Computed values

compound, symmetry, method, result
intermetallic Sc₅Pd₂Bi, I4/mcm, DFT-r2SCAN, average volume per atom 21.6 Å³/atom
Cu(O₂)(SeO₃), P2₁2₁2₁, DFT-r2SCAN, calculated direct gap E_g^dir 1.22 eV
intermetallic Sc₈Ni₂Rh, C2/m, DFT-r2SCAN, formation energy per atom -0.39 eV per atom
C₁₂H₁₀Cl₂NNaO₅, P1̄, r2SCAN+rVV10, NN C–Cl separation 1.74 Å; NN Na–O separation 2.28 Å
Mo₄ZnGaC₂ (molybdenum zinc gallium carbide), P6̄m2, DFT-r2SCAN, spectral reflectance R(λ) at 450 nm 46 %; spectral reflectance R(λ) at 550 nm 46 %; spectral reflectance R(λ) at 633 nm 51 %; spectral reflectance R(λ) at 650 nm 52 %
Y4Au2Zn, R-3m, DFT-r2SCAN, single-crystal elastic constant C11 112 GPa; single-crystal elastic constant C12 54.7 GPa; single-crystal elastic constant C13 48.6 GPa; single-crystal elastic constant C33 100 GPa; single-crystal elastic constant C44 35.5 GPa; single-crystal elastic constant C14 5.7 GPa
In₂CrPuO₈ (indium chromium plutonium oxide), Cmmm, DFT-r2SCAN, size of the spin moment per chromium atom with spin-orbit interaction included 1.65 μB; size of the spin moment per plutonium atom with spin-orbit interaction included 2.09 μB; net spin magnetisation including spin-orbit coupling 3.89 μB per formula unit
intermetallic PtCu₂Sn₄, R3̄m, DFT-r2SCAN, N_5d(E_F) of Pt in states/(eV·Pt atom) 0.25; N_3d(E_F) of Cu in states/(eV·Cu atom) 0.12; N_5s(E_F) of Sn in states/(eV·Sn atom) 0.085; N_5p(E_F) of Sn in states/(eV·Sn atom) 0.36
CuC4N2H4Cl2, C2/m, r2SCAN+SOC, μ_orb of Cu (spins ∥ b) 0.017 μB; orbital contribution to the Cu magnetic moment with spins oriented along [0.36 0 1] 0.027 μB
LiAcSnSe₃ (lithium actinium tin selenide), P2₁/m, r2SCAN+rVV10, ⟨V_Bader⟩(Li) 3.6 Å3; ⟨V_Bader⟩(Ac) 26.0 Å3; ⟨V_Bader⟩(Sn) 24.7 Å3; ⟨V_Bader⟩(Se) 36.9 Å3
intermetallic RhPdCuZn, F4̄3m, DFT-r2SCAN, absorptive part of the interband relative permittivity at 0.5 eV 66; absorptive part of the interband relative permittivity at 0.75 eV 32; absorptive part of the interband relative permittivity at 1 eV 29; absorptive part of the interband relative permittivity at 1.25 eV 25; absorptive part of the interband relative permittivity at 1.5 eV 24; absorptive part of the interband relative permittivity at 2 eV 19
KRa2Cr2F11, I4/mmm, DFT-HSE06, calculated E_gap 5.85 eV